First-principles data

* LaBi in P4/mmm, at 3 GPa: SCAN density of electronic states g(E) within roughly 0.2 eV on either side of the Fermi level 0.383 states/eV per atom
* Pd3Ag2 in P4/mmm, +1% biaxial strain parallel to (001): PBEsol density of electronic states g(E) within roughly 0.2 eV on either side of the Fermi level 0.845 states/eV per atom, strain-induced change in total energy 1.457 meV atom⁻¹, avg. in-plane stress (+ = tension) 1.264 GPa
* VMnFeSn in F-43m: WC density of electronic states g(E) within roughly 0.2 eV on either side of the Fermi level 0.247 states/eV per atom, Fermi-surface average of vF 2.259 10⁵ m/s
* YCrFeCoC in Pmmm, -1.5% biaxial strain parallel to (001): r2SCAN density of electronic states g(E) within roughly 0.2 eV on either side of the Fermi level 0.618 states/eV per atom, near-EF spin polarization -71.50 %, largest on-site spin moment 2.214 μ_B
* Zr5Cu2Zn in I4/mmm: PBEsol density of electronic states g(E) within roughly 0.2 eV on either side of the Fermi level 0.882 states/eV per atom
* D022 NbPd3, -2.4% biaxial strain parallel to (001): PBEsol (remark: doubtful: the average over energy may be far from the value at the Fermi level itself, and can even change the other way) density of electronic states g(E) within roughly 0.2 eV on either side of the Fermi level 0.477 states/eV per atom
* RuZrVN2 in R3m: PBEsol density of electronic states g(E) within roughly 0.2 eV on either side of the Fermi level 0.802 states/eV per atom, near-EF spin polarization 0.43 %, largest on-site spin moment 0.117 μ_B
* IrCo6Pt in P-6m2: BEEF-vdW density of electronic states g(E) within roughly 0.2 eV on either side of the Fermi level 0.924 states/eV per atom, near-EF spin polarization -32.32 %, largest on-site spin moment 1.691 μ_B, magneto-crystalline anisotropy energy per atom (positive values indicate an easy axis) 0.444 meV atom⁻¹, magnetocrystalline anisotropy constant K (K > 0 for an easy axis) 6.195 MJ/m³, orbital magnetic moment of the most magnetic element 0.080 μ_B
* Fe3Cu3C2 in R32: r2SCAN density of electronic states g(E) within roughly 0.2 eV on either side of the Fermi level 0.539 states/eV per atom, near-EF spin polarization -53.93 %, largest on-site spin moment 1.872 μ_B
* ZrTiSe4 in P2/m, -3% uniaxial strain along [010], other dimensions held: LDA density of electronic states g(E) within roughly 0.2 eV on either side of the Fermi level 0.264 states/eV per atom, strain-induced change in total energy 7.288 meV atom⁻¹, uniaxial stress σ (positive in tension) -3.697 GPa
* AuInSn in P4mm, at 4 GPa: LAK density of electronic states g(E) within roughly 0.2 eV on either side of the Fermi level 0.392 states/eV per atom
* MnAu6Ag2 in C2/m: MGGAC density of electronic states g(E) within roughly 0.2 eV on either side of the Fermi level 0.272 states/eV per atom, near-EF spin polarization 2.26 %, largest on-site spin moment 4.294 μ_B
* Au2CuIn in P4/mmm: LDA density of electronic states g(E) within roughly 0.2 eV on either side of the Fermi level 0.292 states/eV per atom, Fermi-surface average of vF 11.56 10⁵ m/s
* BaAuAg in C2/m, uniaxial [100] strain of -0.75%: vdW-DF-C09 density of electronic states g(E) within roughly 0.2 eV on either side of the Fermi level 0.393 states/eV per atom
* Mg2HfPb in P4/mmm: HSE06 density of electronic states g(E) within roughly 0.2 eV on either side of the Fermi level 0.350 states/eV per atom, Fermi-surface average of vF 7.321 10⁵ m/s
* tetragonal triuranium silicide, +2.4% biaxial strain parallel to (100): PBEsol density of electronic states g(E) within roughly 0.2 eV on either side of the Fermi level 2.270 states/eV per atom, strain-induced change in total energy 20.98 meV atom⁻¹, avg. in-plane stress (+ = tension) 7.141 GPa
* TaNiGa in Cmcm, -3% biaxial strain parallel to (010): EV93 density of electronic states g(E) within roughly 0.2 eV on either side of the Fermi level 0.466 states/eV per atom
* Y4Au3Zn in P4/mmm, -3% biaxial strain in (001), no Poisson relaxation: r²SCAN+SOC density of electronic states g(E) within roughly 0.2 eV on either side of the Fermi level 0.550 states/eV per atom, strain-induced change in total energy 26.81 meV atom⁻¹, avg. in-plane stress (+ = tension) -6.741 GPa
* FePdS2 in P-6m2: OFR2 density of electronic states g(E) within roughly 0.2 eV on either side of the Fermi level 0.802 states/eV per atom, Fermi-surface average of vF 2.690 10⁵ m/s, near-EF spin polarization -15.30 %, largest on-site spin moment 1.763 μ_B
* Hf3Cr2C4N in R3m: r2SCAN density of electronic states g(E) within roughly 0.2 eV on either side of the Fermi level 0.293 states/eV per atom, near-EF spin polarization 66.44 %, largest on-site spin moment 2.477 μ_B
* La4IrSeS2 in P2/m: r2SCAN density of electronic states g(E) within roughly 0.2 eV on either side of the Fermi level 0.714 states/eV per atom
* LaNiGeN in P4/nmm: r2SCAN density of electronic states g(E) within roughly 0.2 eV on either side of the Fermi level 0.476 states/eV per atom
* Mn3CoIn4 in P4/mmm: PBEsol density of electronic states g(E) within roughly 0.2 eV on either side of the Fermi level 0.660 states/eV per atom, near-EF spin polarization -19.74 %, largest on-site spin moment 2.935 μ_B
* URhAl in P-62m, uniaxial [0001] strain of +1.5%: HSE06 density of electronic states g(E) within roughly 0.2 eV on either side of the Fermi level 0.475 states/eV per atom, near-EF spin polarization 8.57 %, largest on-site spin moment 1.986 μ_B; vs experimental value: unstrained URhAl (ZrNiAl type, P-62m): ordered moment 0.94 μB (for U, polarized neutron diffraction)